DFT results

At the DFT-PBEsol level, a Ga dopant on a Si site in TiSi2 (Fddd) (a < b < c axis setting) (remark: not checked against measurements) shows a relative formation energy of Ga (most stable site = 0) under extreme Ti-rich conditions, at which a native defect forms at no energy cost of 0.00 eV, a relative formation energy of Ga (most stable site = 0) under extreme Si-rich conditions, at which a native defect forms at no energy cost of 1.08 eV and a defect formation energy relative to the lowest-energy Ga site, with chemical potentials halfway between their extremes of 0.00 eV. According to rev-vdW-DF2, an adlayer of atomic I on Si-terminated Mo3Si(110) (1.35 nm² cell) has a φ (coverage 0.7 nm⁻²) of 4.83 eV, an average Bader charge per adsorbate at a coverage of 0.7 nm⁻² of -0.37 e, a φ (coverage 1.5 nm⁻²) of 4.89 eV, an average Bader charge per adsorbate at a coverage of 1.5 nm⁻² of -0.36 e, a φ (coverage 4.4 nm⁻²) of 4.90 eV and an average Bader charge per adsorbate at a coverage of 4.4 nm⁻² of -0.34 e. At the HISS level, a Pb dopant on a Hf site in monoclinic HfO2 (P21/c) (total magnetic moment 1 μB for q = +1 and 0 μB for q = 0) shows a ΔQ in the one-dimensional configuration coordinate diagram (+1/0) of 3.51 amu^½ Å and a max. atomic displacement, +1/0 of 0.15 Å. According to harmonic transition-state theory on RPBE//rev-vdW-DF2, the dissociation of adsorbed HCOOH into adsorbed HCOO and H on O-precovered Mo(110) (10.7 O atoms per nm²) (cell cross-section 1.12 nm^2) (remark: the layer rearranges into a lower form than its reference; the layer has a lower arrangement that the search missed; counts from the reactant's rearranged layer; the top may be too high, as its layer is in a higher form than the reactant's) has a log10(k_f/s⁻¹) at 200 °C of 3.3, a log10(k_f/s⁻¹) at 300 °C of 5.0, a log10(k_f/s⁻¹) at 400 °C of 6.2 and a log10 of the reverse reaction rate per site in s⁻¹ at unit coverages and 300 °C of -4.4.